Relaxed structures from a DFT study of Y on Ga's site at the threading mixed (a+c) dislocation in GaN (P63mc)

They can include metastable forms and reference structures, such as a clean host or a free molecule. Learned potentials proposed many of the starting structures, and made any amorphous part.

The defect in the dipole's cell (Ga335N336Y, charge -2), relaxed in r2SCAN:
672
Lattice="19.2073 -19.3712 2.4399 18.9034 19.3712 -3.2153 0 0 10.3674" pbc="T T T"
N 16.976 11.998 -1.856
N 21.719 9.217 -1.767
N 23.35 11.995 -1.782
N 20.186 11.987 -1.743
N 15.536 14.845 -1.727
Ga 13.684 10.173 -1.57
N 18.768 14.773 -1.625
N 21.948 14.763 -1.618
Ga 28.046 7.448 -1.499
Ga 26.456 10.162 -1.363
N 20.653 17.54 -1.408
N 17.482 17.581 -1.404
Ga 16.899 10.124 -1.272
Ga 15.358 12.951 -1.298
Ga 24.917 7.424 -1.194
Ga 23.305 10.159 -1.17
Ga 24.948 12.915 -1.175
Ga 26.625 4.715 -1.122
Ga 18.549 7.354 -1.136
Ga 21.76 7.39 -1.079
Ga 20.12 10.135 -1.139
Ga 18.587 12.902 -1.109
Ga 21.786 12.908 -1.075
Ga 17.184 15.703 -0.958
Ga 20.34 4.615 -0.908
Ga 23.514 4.649 -0.935
Ga 20.385 15.675 -0.914
Ga 28.598 2.083 -0.794
Ga 25.458 1.914 -0.698
Ga 19.103 18.455 -0.686
Ga 35.375 1.008 -0.593
Ga 32.217 1.263 -0.597
Ga 19.14 1.826 -0.619
Ga 22.3 1.868 -0.634
Ga 30.335 -0.521 -0.493
Ga 27.366 -0.813 -0.36
N 32.571 4.786 -0.358
Ga 24.214 -0.887 -0.338
N 7.073 4.639 -0.289
Ga 12.855 0.549 -0.132
Ga 34.174 3.79 -0.098
N 10.338 4.579 -0.132
N 8.851 7.388 -0.082
Ga 9.888 0.845 0.024
Ga 6.743 0.914 0.04
Ga 3.584 0.922 0.062
N 10.511 10.186 0.064
N 31.397 -4.36 0.174
N 12.114 7.329 0.199
Ga 16.786 -3.796 0.318
Ga 29.497 -3.592 0.259
Ga 5.446 3.696 0.262
Ga 8.653 3.668 0.321
N 29.56 4.795 0.278
N 13.69 4.426 0.373
Ga 7.207 6.466 0.441
N 27.986 7.469 0.441
N 13.73 10.172 0.404
Ga 11.92 3.589 0.535
Ga 10.427 6.417 0.621
N 15.336 7.285 0.583
N 26.412 10.183 0.582
Ga 31.306 -6.277 0.688
N 12.209 -4.77 0.734
Ga 31.194 4.063 0.728
N 16.926 10.129 0.695
N 15.391 12.972 0.672
Ga 15.396 -6.583 0.84
N 26.6 4.69 0.82
N 18.572 7.335 0.827
N 24.897 7.419 0.752
Ga 12.081 9.209 0.844
N 20.124 10.139 0.818
N 23.286 10.168 0.78
N 24.904 12.946 0.774
N 10.649 -7.437 0.893
N 17.145 4.505 0.937
Ga 29.611 6.599 0.894
N 21.765 7.378 0.875
N 18.587 12.922 0.852
N 21.763 12.931 0.879
N 23.527 4.626 1.016
Ga 13.671 6.294 0.999
N 17.164 15.739 0.996
N 20.351 15.711 1.04
Ga 13.845 -9.269 1.081
N 33.514 -1.645 1.073
N 20.371 4.585 1.052
Ga 28.023 9.272 1.069
Ga 13.702 12.052 1.054
N 7.559 -7.388 1.244
Ga 13.848 -4.039 1.19
N 28.647 2.004 1.158
Ga 15.279 9.177 1.182
Ga 12.281 -6.579 1.343
N 9.234 -4.668 1.273
Ga 33.104 -3.555 1.254
N 32.237 1.341 1.343
N 19.169 1.78 1.34
N 22.33 1.836 1.323
N 25.489 1.879 1.259
Ga 26.506 6.531 1.321
Ga 24.883 9.249 1.349
N 19.062 18.5 1.268
N 30.305 -0.544 1.438
N 35.372 1.039 1.364
N 16.018 1.627 1.361
Ga 28.2 3.832 1.412
Ga 16.953 6.402 1.406
Ga 18.512 9.204 1.41
Ga 16.938 11.989 1.369
Ga 15.459 14.815 1.432
Ga 10.696 -9.239 1.509
N 6.175 -4.609 1.505
Ga 23.373 6.482 1.524
Ga 21.72 9.227 1.463
Ga 20.165 11.98 1.483
Ga 23.348 11.992 1.452
N 11.202 -1.986 1.562
N 24.227 -0.92 1.615
N 27.356 -0.846 1.588
Ga 15.624 3.505 1.604
Ga 20.19 6.454 1.553
Ga 21.921 14.748 1.609
Ga 18.724 14.751 1.588
N 8.065 -1.853 1.686
N 14.756 -1.376 1.702
N 17.898 -1.061 1.724
N 21.071 -0.963 1.656
Ga 18.816 3.655 1.749
Ga 25.138 3.736 1.682
Ga 9.171 -6.505 1.788
N 4.91 -1.832 1.77
Ga 35.163 -0.853 1.791
N 12.836 0.57 1.798
Ga 21.999 3.701 1.77
N 34.145 3.869 1.836
Ga 17.445 17.54 1.821
Ga 20.619 17.517 1.816
Ga 10.838 -3.823 1.855
N 23.004 -3.709 1.924
N 26.192 -3.672 1.936
Ga 32.124 -0.595 1.916
N 19.859 -3.75 2.014
N 3.603 0.944 2.016
N 6.762 0.938 1.994
N 9.897 0.879 1.974
Ga 23.963 0.953 2.036
Ga 27.146 1.035 1.974
Ga 30.351 1.439 2.028
N 23.072 -14.723 2.125
N 24.8 -6.463 2.144
Ga 7.778 -3.709 2.141
Ga 17.67 0.828 2.11
Ga 20.802 0.913 2.076
Ga 33.852 2.012 2.149
N 19.91 -14.711 2.202
N 24.821 -11.971 2.242
N 23.26 -9.227 2.249
N 21.611 -6.488 2.178
N 29.432 -3.559 2.162
N 5.464 3.716 2.219
N 21.629 -11.978 2.27
N 26.474 -9.206 2.295
N 28.04 -6.417 2.272
N 16.763 -3.884 2.255
Ga 4.648 -3.69 2.267
Ga 25.862 -1.792 2.347
Ga 29.023 -1.666 2.327
Ga 14.657 0.579 2.252
N 8.677 3.697 2.282
N 16.789 -14.649 2.402
N 18.475 -11.966 2.441
N 20.088 -9.247 2.358
N 18.467 -6.539 2.372
Ga 19.546 -1.883 2.436
Ga 22.702 -1.838 2.368
Ga 12.873 -1.386 2.402
Ga 9.709 -1.001 2.384
N 7.219 6.478 2.401
Ga 19.63 -18.442 2.547
Ga 16.387 -2.035 2.534
Ga 3.363 -0.922 2.503
Ga 6.531 -0.929 2.456
N 11.944 3.594 2.489
N 31.072 3.769 2.545
N 16.935 -9.256 2.626
Ga 24.634 -4.586 2.635
N 10.46 6.43 2.587
Ga 21.483 -15.68 2.733
N 31.345 -6.352 2.655
Ga 21.473 -4.623 2.677
Ga 27.857 -4.517 2.737
Ga 11.563 1.707 2.701
Ga 2.055 1.848 2.747
Ga 8.39 1.82 2.719
Ga 5.219 1.85 2.714
N 15.335 -11.934 2.766
Ga 23.228 -7.372 2.828
N 15.338 -6.563 2.778
N 29.547 6.54 2.832
N 12.116 9.2 2.817
Ga 18.35 -15.662 2.857
Ga 20.065 -12.914 2.949
Ga 23.223 -12.907 2.85
Ga 21.694 -10.152 2.934
Ga 24.869 -10.128 2.897
Ga 20.082 -7.41 2.947
Ga 26.432 -7.334 2.87
Ga 18.379 -4.683 2.856
Ga 7.095 4.609 2.934
Ga 32.676 4.686 2.888
Ga 28.077 -10.121 3.011
N 13.786 -9.24 3.021
N 13.728 -3.783 3.013
N 13.739 6.309 2.976
N 27.975 9.243 3.01
N 13.726 12.082 3.022
Ga 18.55 -10.161 3.124
Ga 29.672 -7.292 3.098
Ga 10.356 4.535 3.083
Ga 8.841 7.367 3.136
Ga 16.94 -12.882 3.191
N 12.205 -11.895 3.213
Ga 16.965 -7.44 3.24
N 15.315 9.18 3.153
N 12.216 -6.528 3.283
Ga 15.315 -4.723 3.334
Ga 31.312 -4.487 3.332
N 33.097 -3.557 3.253
N 26.451 6.489 3.264
N 24.858 9.233 3.296
Ga 10.463 10.164 3.28
N 16.967 12.007 3.335
N 10.639 -9.207 3.45
N 28.101 3.744 3.35
N 16.985 6.382 3.372
Ga 12.083 7.305 3.41
N 18.532 9.201 3.371
N 21.718 9.217 3.416
N 20.187 11.986 3.44
N 23.35 11.994 3.401
N 15.626 14.873 3.41
Ga 15.413 -10.143 3.458
N 15.555 3.516 3.541
Ga 29.704 4.743 3.522
N 20.184 6.431 3.511
N 23.342 6.451 3.475
N 18.802 14.771 3.548
Ga 13.831 -12.804 3.611
N 25.071 3.687 3.628
Ga 13.764 4.43 3.624
Ga 13.679 10.182 3.616
N 21.959 14.762 3.562
Ga 13.84 -7.445 3.679
N 9.11 -6.464 3.731
N 35.117 -0.818 3.738
N 18.777 3.622 3.707
N 21.95 3.659 3.724
Ga 28.046 7.448 3.684
N 10.741 -3.74 3.789
Ga 15.297 7.3 3.794
Ga 26.456 10.162 3.821
N 20.663 17.543 3.772
N 17.502 17.595 3.782
Ga 12.267 -10.109 3.881
N 32.086 -0.585 3.854
N 27.072 0.987 3.933
Ga 16.895 10.13 3.912
Ga 15.349 12.986 3.885
Ga 12.356 -4.727 3.981
N 20.747 0.863 4.029
N 23.896 0.903 3.992
N 30.287 1.341 3.966
Ga 18.547 7.356 4.047
Ga 24.917 7.424 3.989
Ga 20.119 10.135 4.044
Ga 23.305 10.158 4.013
Ga 24.948 12.915 4.009
Ga 10.713 -7.417 4.137
N 7.711 -3.66 4.086
N 17.62 0.787 4.059
N 33.843 2.088 4.096
Ga 26.623 4.716 4.061
Ga 21.759 7.39 4.105
Ga 18.589 12.905 4.074
Ga 21.787 12.908 4.108
N 4.597 -3.65 4.217
N 14.621 0.55 4.185
Ga 17.091 4.559 4.15
Ga 23.511 4.65 4.248
Ga 17.256 15.712 4.231
N 22.64 -1.889 4.322
N 25.794 -1.842 4.301
Ga 33.46 -1.765 4.267
N 28.929 -1.733 4.275
N 12.821 -1.32 4.337
N 9.649 -0.952 4.342
Ga 20.338 4.617 4.276
Ga 20.407 15.677 4.268
N 19.49 -1.939 4.39
N 6.473 -0.883 4.41
Ga 28.591 2.08 4.388
N 19.644 -18.415 4.502
Ga 7.583 -7.388 4.485
Ga 9.263 -4.691 4.517
N 16.383 -2.115 4.484
N 3.314 -0.879 4.456
Ga 22.294 1.87 4.549
Ga 25.449 1.919 4.482
Ga 19.122 18.464 4.499
N 21.406 -4.669 4.627
N 24.565 -4.628 4.59
Ga 35.341 0.971 4.578
Ga 32.203 1.248 4.586
Ga 15.986 1.726 4.581
Ga 19.137 1.827 4.564
N 21.495 -15.659 4.686
Ga 6.166 -4.623 4.74
N 27.746 -4.578 4.678
Ga 30.309 -0.539 4.699
N 11.499 1.783 4.659
N 2.007 1.891 4.7
N 5.174 1.89 4.669
N 8.347 1.865 4.675
N 18.348 -15.636 4.805
N 23.225 -12.895 4.804
N 23.193 -7.395 4.782
N 26.408 -7.362 4.831
N 18.295 -4.744 4.8
Ga 11.152 -2.068 4.796
Ga 24.193 -0.884 4.844
Ga 27.32 -0.796 4.815
N 32.572 4.783 4.825
N 20.053 -12.901 4.898
N 21.671 -10.154 4.885
N 24.862 -10.132 4.854
N 20.03 -7.434 4.894
Ga 8.035 -1.882 4.913
Ga 14.729 -1.282 4.94
Ga 17.874 -0.991 4.946
Ga 21.041 -0.922 4.883
N 7.07 4.636 4.895
N 28.081 -10.14 4.975
Ga 4.881 -1.852 4.998
N 16.909 -12.861 5.133
N 18.511 -10.164 5.068
N 29.65 -7.361 5.061
Ga 12.853 0.549 5.052
Ga 34.171 3.778 5.085
N 10.338 4.578 5.052
N 8.846 7.383 5.102
N 16.893 -7.473 5.182
N 30.921 -4.548 5.153
Ga 19.839 -3.708 5.248
Ga 22.966 -3.676 5.153
Ga 26.124 -3.637 5.166
Ga 9.886 0.844 5.207
Ga 3.577 0.921 5.245
Ga 6.74 0.914 5.223
Ga 18.105 -17.501 5.267
N 15.194 -4.814 5.272
Ga 29.293 -3.553 5.281
N 10.496 10.168 5.253
Ga 19.957 -14.754 5.438
Ga 23.106 -14.753 5.355
N 15.356 -10.161 5.399
Ga 21.608 -6.462 5.41
Ga 24.778 -6.436 5.369
Ga 5.444 3.695 5.446
N 12.114 7.326 5.383
N 13.766 -12.84 5.55
Ga 21.658 -11.991 5.504
Ga 24.833 -11.982 5.468
Ga 23.266 -9.218 5.479
Ga 26.461 -9.201 5.517
Ga 27.993 -6.387 5.487
Ga 16.782 -3.796 5.502
Ga 8.652 3.668 5.504
N 29.562 4.796 5.46
Ga 16.86 -14.708 5.642
Ga 20.114 -9.239 5.596
N 13.764 -7.482 5.619
Ga 18.487 -6.509 5.613
N 13.69 4.425 5.557
Ga 7.204 6.464 5.627
N 27.986 7.47 5.624
N 13.736 10.168 5.588
Ga 18.526 -11.987 5.68
Ga 11.919 3.589 5.719
N 12.205 -10.138 5.82
Ga 31.212 -6.341 5.833
Ga 10.427 6.416 5.804
N 15.337 7.284 5.766
N 26.413 10.183 5.765
Ga 16.982 -9.266 5.868
N 12.209 -4.77 5.918
Ga 31.195 4.064 5.911
N 24.897 7.42 5.935
N 16.927 10.131 5.878
N 15.39 12.999 5.855
Ga 15.402 -11.972 6.007
Ga 15.394 -6.584 6.023
N 26.598 4.693 6.003
N 18.571 7.336 6.011
Ga 12.082 9.208 6.024
N 20.125 10.137 6.002
N 23.287 10.167 5.964
N 18.595 12.923 6.034
N 24.906 12.945 5.957
N 10.649 -7.437 6.076
N 17.144 4.505 6.12
Ga 29.611 6.6 6.078
N 21.765 7.378 6.059
N 21.767 12.93 6.062
N 33.573 -1.562 6.227
N 20.37 4.585 6.235
N 23.524 4.629 6.199
Ga 13.671 6.293 6.183
Ga 13.692 12.056 6.226
N 17.242 15.745 6.19
N 20.379 15.713 6.224
Ga 13.844 -9.27 6.265
N 28.644 2.011 6.34
Ga 28.023 9.272 6.253
N 7.559 -7.389 6.428
Ga 13.847 -4.039 6.375
N 25.478 1.89 6.44
Ga 15.281 9.176 6.364
Ga 12.275 -11.935 6.456
Ga 12.281 -6.58 6.527
N 9.235 -4.668 6.457
N 35.387 1.077 6.535
N 32.24 1.36 6.524
N 16.017 1.627 6.545
N 19.167 1.78 6.524
N 22.325 1.838 6.507
Ga 26.506 6.533 6.504
Ga 24.884 9.249 6.533
Ga 16.937 11.992 6.542
N 19.09 18.51 6.452
N 30.309 -0.526 6.625
Ga 28.201 3.838 6.594
Ga 16.953 6.401 6.59
Ga 18.512 9.205 6.593
Ga 21.721 9.227 6.647
Ga 23.35 11.991 6.635
Ga 10.696 -9.24 6.692
N 6.179 -4.61 6.687
Ga 33.427 -3.431 6.652
N 11.202 -1.986 6.746
Ga 20.19 6.454 6.737
Ga 23.372 6.483 6.708
Ga 20.168 11.977 6.666
Ga 15.561 14.828 6.683
N 21.064 -0.963 6.84
N 24.213 -0.916 6.798
N 27.314 -0.805 6.761
Ga 15.623 3.505 6.788
Ga 18.768 14.747 6.783
Ga 21.938 14.746 6.795
N 8.066 -1.852 6.869
N 14.755 -1.376 6.886
N 17.895 -1.062 6.907
Ga 18.815 3.655 6.933
Ga 25.134 3.743 6.866
Ga 9.171 -6.505 6.971
Ga 10.839 -3.823 7.038
N 4.915 -1.831 6.952
Ga 35.208 -0.798 6.977
N 12.835 0.57 6.983
Ga 21.997 3.702 6.954
N 34.146 3.878 7.019
Ga 20.636 17.518 7.003
Ga 17.479 17.551 7.004
N 22.986 -3.708 7.109
N 26.142 -3.661 7.127
Ga 32.141 -0.573 7.092
N 18.055 -17.453 7.218
N 19.851 -3.751 7.198
N 29.245 -3.448 7.187
N 3.606 0.947 7.199
N 6.763 0.939 7.177
N 9.898 0.88 7.158
Ga 23.958 0.957 7.22
Ga 27.133 1.061 7.162
Ga 30.356 1.456 7.211
N 23.068 -14.725 7.309
N 24.792 -6.461 7.328
Ga 7.78 -3.708 7.324
Ga 17.669 0.828 7.294
Ga 20.799 0.913 7.26
Ga 33.859 2.023 7.335
N 19.903 -14.719 7.386
N 24.82 -11.972 7.426
N 23.257 -9.229 7.433
N 21.607 -6.489 7.362
N 16.76 -3.885 7.439
Ga 4.655 -3.69 7.449
Ga 14.657 0.579 7.436
N 5.467 3.72 7.403
N 21.626 -11.981 7.454
N 20.086 -9.249 7.542
N 26.472 -9.204 7.48
N 28.032 -6.392 7.458
Ga 25.848 -1.781 7.532
Ga 28.968 -1.608 7.481
N 8.678 3.699 7.466
N 16.784 -14.657 7.585
N 18.472 -11.969 7.624
N 18.465 -6.54 7.556
Ga 19.543 -1.883 7.62
Ga 22.695 -1.837 7.554
Ga 12.873 -1.385 7.586
Ga 9.71 -1 7.567
Ga 6.534 -0.928 7.639
N 7.225 6.486 7.586
Ga 19.618 -18.448 7.729
Ga 16.385 -2.036 7.719
Ga 3.37 -0.919 7.686
N 11.943 3.596 7.673
N 31.071 3.773 7.729
N 16.934 -9.258 7.81
N 31.321 -6.427 7.814
Ga 24.613 -4.586 7.824
N 10.461 6.434 7.77
Ga 21.479 -15.683 7.917
N 15.335 -11.936 7.949
Ga 21.464 -4.624 7.863
Ga 27.825 -4.477 7.905
Ga 11.563 1.708 7.885
Ga 8.391 1.822 7.902
Ga 2.061 1.853 7.93
Ga 5.222 1.853 7.898
Ga 18.34 -15.675 8.037
Ga 23.221 -12.908 8.034
Ga 23.225 -7.374 8.011
Ga 26.431 -7.327 8.047
N 15.337 -6.564 7.962
Ga 18.375 -4.684 8.041
N 29.547 6.542 8.016
N 12.12 9.203 7.998
Ga 20.062 -12.918 8.132
Ga 21.692 -10.154 8.118
Ga 24.867 -10.127 8.08
Ga 20.08 -7.412 8.131
Ga 7.098 4.615 8.118
Ga 32.676 4.689 8.072
Ga 28.069 -10.128 8.199
N 13.787 -9.241 8.205
Y 31.237 -4.217 8.225
N 13.727 -3.784 8.197
N 13.739 6.309 8.16
N 27.975 9.244 8.194
N 13.745 12.064 8.207
Ga 18.549 -10.164 8.307
Ga 29.668 -7.314 8.278
Ga 10.356 4.537 8.267
Ga 8.849 7.38 8.321
N 15.319 9.175 8.337
Ga 16.938 -12.887 8.375
N 12.206 -11.896 8.396
Ga 16.964 -7.442 8.424
N 26.452 6.49 8.448
N 12.216 -6.528 8.466
Ga 15.314 -4.725 8.518
N 28.102 3.745 8.533
N 24.858 9.233 8.48
Ga 10.49 10.197 8.465
Ga 15.413 -10.145 8.642
N 10.64 -9.208 8.633
N 33.389 -3.371 8.59
N 16.986 6.381 8.556
Ga 12.083 7.307 8.594
N 18.535 9.198 8.555
N 15.556 3.516 8.725
Ga 29.704 4.745 8.707
N 20.186 6.429 8.694
N 23.343 6.451 8.659
Ga 13.832 -12.807 8.794
N 25.073 3.685 8.813
Ga 13.764 4.431 8.808
Ga 13.84 -7.446 8.863
N 9.111 -6.464 8.915
N 35.193 -0.744 8.927
N 18.778 3.621 8.892
N 21.953 3.658 8.908
N 10.742 -3.74 8.973
N 32.126 -0.568 9.03
Ga 15.299 7.297 8.978
Ga 12.268 -10.11 9.064
N 27.086 0.984 9.123
Ga 12.356 -4.727 9.165
N 17.623 0.787 9.244
N 20.752 0.862 9.214
N 23.905 0.9 9.177
N 30.301 1.356 9.152
Ga 10.714 -7.418 9.321
N 7.715 -3.66 9.269
N 33.857 2.102 9.285
Ga 17.092 4.557 9.334
N 4.608 -3.65 9.4
N 14.623 0.55 9.368
N 22.657 -1.889 9.508
N 25.828 -1.84 9.489
N 28.989 -1.742 9.453
Ga 33.571 -1.667 9.488
N 12.823 -1.32 9.521
N 9.652 -0.952 9.526
N 19.498 -1.939 9.575
N 3.325 -0.876 9.64
N 6.478 -0.882 9.594
N 19.65 -18.407 9.685
Ga 7.585 -7.388 9.669
Ga 9.265 -4.692 9.701
N 16.386 -2.114 9.668
N 21.425 -4.665 9.814
N 24.618 -4.62 9.782
Ga 15.988 1.725 9.765
N 11.5 1.784 9.843
N 21.498 -15.655 9.869
Ga 6.172 -4.624 9.925
N 27.91 -4.548 9.894
N 2.017 1.896 9.883
N 5.179 1.892 9.852
N 8.349 1.866 9.858
N 18.353 -15.624 9.985
N 23.228 -12.89 9.988
N 24.87 -10.124 10.038
N 23.205 -7.389 9.966
N 26.432 -7.346 10.012
N 18.303 -4.742 9.985
Ga 11.154 -2.068 9.98
N 20.056 -12.895 10.081
N 21.676 -10.15 10.068
N 20.035 -7.431 10.078
Ga 8.038 -1.882 10.097
Ga 14.732 -1.282 10.125
Ga 17.879 -0.992 10.13
Ga 21.051 -0.924 10.067
N 28.098 -10.116 10.164
Ga 4.888 -1.852 10.182
N 16.911 -12.857 10.316
N 18.514 -10.161 10.252
N 29.715 -7.29 10.258
Ga 22.994 -3.676 10.338
Ga 26.198 -3.632 10.35
Ga 18.117 -17.484 10.45
N 16.896 -7.471 10.366
Ga 19.85 -3.708 10.431
Ga 23.109 -14.749 10.539
N 15.198 -4.813 10.456
Ga 19.961 -14.747 10.621
N 15.357 -10.159 10.582
Ga 21.616 -6.461 10.594
Ga 24.793 -6.432 10.555
N 13.766 -12.838 10.734
Ga 21.662 -11.987 10.687
Ga 24.837 -11.976 10.652
Ga 23.271 -9.214 10.663
Ga 26.469 -9.192 10.702
Ga 28.021 -6.388 10.676
Ga 16.862 -14.703 10.826
Ga 20.117 -9.237 10.779
N 13.765 -7.481 10.802
Ga 18.49 -6.508 10.796
Ga 18.527 -11.984 10.863
N 12.205 -10.137 11.003
Ga 16.983 -9.265 11.051
Ga 15.403 -11.97 11.191
Ga 12.275 -11.933 11.639
N 18.079 -17.429 12.404
